formula	space group	functional	density of states within about 0.4 eV of the Fermi energy [states/eV per atom]
SnGe₂	P3m1, #156	PW91	0.114
ordered W₀.₃₇₅Mo₀.₆₂₅N	P3̄m1, #164	GGA-PBEsol	0.376